DFT results

crystal, symmetry, theory, ΔHf [eV atom⁻¹]
cesium potassium thallium fluoride Cs₃K₂TlF₆, #12, DFT-r2SCAN, -2.69
sodium plutonium oxide Na₅PuO₅, #12, DFT-r2SCAN, -2.15
intermetallic FePd₃Pt₄, #139, DFT-r2SCAN, -0.17
intermetallic Fe₇Ga, #139, DFT-r2SCAN, -0.06